According to r2SCAN with HSE06 band edges, β-LaS2 has a p-type doping limit above the VBM of -0.19 eV and an n-type Fermi-level limit below the conduction band edge of -0.19 eV. At the r2SCAN with HSE06 band edges level, La3BO3N2 [Pnma] shows a p-type doping limit above the VBM of 1.39 eV. According to r2SCAN with HSE06 band edges, monoclinic Al2InP3 [Cc, #9] has a p-type doping limit above the VBM of -0.10 eV and an n-type Fermi-level limit below the conduction band edge of -0.49 eV. According to r2SCAN with HSE06 band edges, orthorhombic Al4GaP5 [Imm2, #44] has a p-type doping limit above the VBM of -0.15 eV and an n-type Fermi-level limit below the conduction band edge of -0.71 eV. According to r2SCAN+rVV10 with HSE06 band edges, triclinic C3H4BN2Cl3 [P-1, #2] has a p-type doping limit above the VBM of 0.97 eV and an n-type Fermi-level limit below the conduction band edge of 1.99 eV. At the r2SCAN+rVV10 with HSE06 band edges level, tetragonal Cu2MgSnTe4 [I-4, #82] shows a p-type doping limit above the VBM of -0.03 eV and an n-type Fermi-level limit below the conduction band edge of 0.36 eV. At the r2SCAN+rVV10 with HSE06 band edges level, monoclinic In2SeTe2 [Cc, #9] shows a p-type doping limit above the VBM of 0.25 eV and an n-type Fermi-level limit below the conduction band edge of -0.13 eV. According to r2SCAN with HSE06 band edges, trigonal AgScSe2 [P-3m1, #164] has a p-type doping limit above the VBM of -0.12 eV and an n-type Fermi-level limit below the conduction band edge of 0.96 eV. At the r2SCAN with HSE06 band edges level, YAlF6 [Fm-3m] (remark: only lower bounds) shows a p-type doping limit above the VBM of 0.39 eV and an n-type Fermi-level limit below the conduction band edge of 0.72 eV. According to r2SCAN with HSE06 band edges, hexagonal N2WZn [P63/mmc, #194] has a p-type doping limit above the VBM of -1.04 eV and an n-type Fermi-level limit below the conduction band edge of 1.18 eV. According to r2SCAN with HSE06 band edges, scheelite-type BaO4W [I41/a, #88] (remark: only lower bounds) has a p-type doping limit above the VBM of 1.34 eV and an n-type Fermi-level limit below the conduction band edge of 0.79 eV. At the r2SCAN+rVV10 with HSE06 band edges level, orthorhombic SbScTe3 [Pnma, #62] shows a p-type doping limit above the VBM of -0.21 eV and an n-type Fermi-level limit below the conduction band edge of 0.22 eV. According to r2SCAN+rVV10 with HSE06 band edges, monoclinic Ba2GaGeN [P21/m, #11] has a p-type doping limit above the VBM of -0.38 eV and an n-type Fermi-level limit below the conduction band edge of -0.76 eV. At the r2SCAN with HSE06 band edges level, tetragonal CdS2Zn [P-4m2, #115] shows a p-type doping limit above the VBM of -0.08 eV and an n-type Fermi-level limit below the conduction band edge of -0.44 eV. At the r2SCAN with HSE06 band edges level, Ca2Al2Hf2O9 [Pbcn] shows a p-type doping limit above the VBM of 1.47 eV and an n-type Fermi-level limit below the conduction band edge of 1.04 eV. According to r2SCAN with HSE06 band edges, Cu6SnWS8 [F-43m] has a p-type doping limit above the VBM of -0.16 eV and an n-type Fermi-level limit below the conduction band edge of -0.15 eV.